formula; symmetry; system; theory; remark; calculated HOMO-LUMO energy gap ΔE_HL [eV]
In2Al2P3As; Fmm2; neutral indium self-interstitial (In(i)), 32-atom supercell; PBEsol+D3(BJ); -; 0.000
InGaAsSb; P-4m2; neutral gallium on the indium site (Ga(In)), 32-atom supercell; HSE06 hybrid DFT; -; 0.175
In3GaTeS3; Pm; tin-on-indium substitution (Sn(In)) (next to 1 In and 3 S), with 16.7% tin; r2SCAN meta-GGA; -; 0.000
alpha-PbO2-type MnF2; -; neutral manganese vacancy (V(Mn)), 24-atom supercell; r2SCAN meta-GGA; -; 0.535
zinc-blende HgSe; F-43m; tin-on-selenium substitution (Sn(Se)), with 12.5% tin; DFT (PBEsol); -; 0.000
Cs3RbCu2P2; Pm; silicon-on-phosphorus substitution (Si(P)) (10-fold site), substitution level 1/8; DFT-LDA; -; 0.035
Mg4CdZnSe6; P2/m; neutral selenium vacancy (V(Se)) (site 4 of 4), 24-atom supercell; DFT (PBEsol); -; 0.000
V2WMoTe8; P3m1; -; rVV10; doubtful: the moment doesn't fit the electron count, so bands are partly filled on this k-mesh; 0.000